According to r2SCAN+rVV10, Rh(111) on top of MoN(0001) has a reversible work per unit area to separate the interface into two free surfaces of 3.61 J/m^2, a Wad (capped at 2γ_metal) of 3.61 J/m^2, an equilibrium wetting angle θeq of 69 deg and an interfacial separation of 1.42 Å.

At the r2SCAN+rVV10 level, monoclinic Y2SiO5(11-1)/fcc Rh(111) (remark: this method missed its lab check) shows a high-frequency relative permittivity ε∞ of the film normal to the interface of 3.34.

At the r2SCAN+rVV10 with HSE06 band edges level, rhombohedral GeSb2Te4(0001) on top of hexagonal WSe2(0001) shows a barrier height for holes going from GeSb2Te4 to WSe2 of 0.38 eV.

At the r2SCAN with HSE06 band edges level, Hf3Be on amorphous SiO2 (remark: a learned potential made the glass; doubtful) shows a φBp of 5.528 eV.

At the r2SCAN+rVV10 with dielectric-dependent hybrid r2SCAN band edges level, tetragonal ZnGeP2(101) on top of tetragonal ZnGeAs2(101), lattice match 2 (remark: not checked against measurements) shows a barrier height for holes going from ZnGeP2 to ZnGeAs2 of -0.51 eV and a barrier height for electrons going from ZnGeAs2 to ZnGeP2 of 0.39 eV.

At the r2SCAN+rVV10 with HSE06 band edges level, I4/mcm TiSb2(110) on C2/c NdNbO4(010) (remark: this method failed a lab check: a barrier's change between two metals on one substrate; 4f levels left out) shows a φBn of 1.09 eV and a φBp of 4.09 eV.

At the r2SCAN with HSE06 band edges level, VPt2 on α-Ga2O3(11-20) (remark: this method failed its lab check) shows a φBn of 0.89 eV and a φBp of 3.73 eV.

According to r2SCAN with HSE06 band edges, Sn4As3 on AlGaN2(000-1) (remark: this method failed its lab check) has a φBn of 1.64 eV and a φBp of 2.54 eV.

At the dielectric-dependent PBE0 level, GaN with an a-In0.7Ga0.3O1.5 overlayer (remark: a learned potential made the glass) shows a calculated insulator band gap of 2.979 eV.

According to r2SCAN+rVV10 with HSE06 band edges, orthorhombic MoO3(100) on top of monoclinic HfS3(001) has a barrier height for holes going from MoO3 to HfS3 of -2.52 eV and a barrier height for electrons going from HfS3 to MoO3 of -1.26 eV.

According to r2SCAN+rVV10, R-3m PtTe(0001) on Pnnm FeSe2(010) (remark: this method failed a lab check: work of separation) has a work per unit area to separate the interface into two free surfaces of 0.56 J/m^2.

At the r2SCAN+rVV10 level, Ru(0001) on top of ZnO(11−20) (remark: this method failed a lab check: a work of adhesion's change between two substrates) shows a reversible work per unit area to separate the interface into two free surfaces of 1.85 J/m^2, a Wad (capped at 2γ_metal) of 1.85 J/m^2 and an equilibrium wetting angle θeq of 116 deg.

According to r2SCAN+rVV10 with HSE06 band edges, a hexagonal TaB2(10-11) contact to rhombohedral Ga2O3(0001) (remark: this method failed a lab check: a barrier's change between two metals on one substrate) has a φBn of 1.44 eV and a φBp of 3.19 eV.

According to r2SCAN with HSE06 band edges, a LaRh2 contact to SiGe(110) (remark: this method failed its lab check) has a φBn of 0.68 eV and a φBp of 0.36 eV.

At the r2SCAN meta-GGA level, NiSi2(001)/Si(001) interface with B substituted for Si (sheet concentration of 1.69×10¹⁴ atoms/cm²) (remark: a nearly equal site gives another shift; an idealized interface; this method failed its lab check) shows a ΔSBH for electrons (doped − undoped) of 0.33 eV.

At the r2SCAN+rVV10 with HSE06 band edges level, P63mc CdSe(11-20) on Fm-3m NdN(100) (remark: 4f levels left out) shows a barrier height for holes going from CdSe to NdN of -0.56 eV and a barrier height for electrons going from NdN to CdSe of 0.40 eV.